formula & space group & theory & average volume per atom [Å^3/atom] \\
\hline
WMo3Te8 & Pm & DFT-LDA & 24.6 \\